HSE06@PBE gives HfGe2SiO8 [P3] (-1.2% biaxial strain in the (0001) plane) a calculated bandgap of 5.5 eV.

DFT (LDA) gives cubic LiLu₂Pt [Fm-3m] a calculated bandgap of 0.0 eV.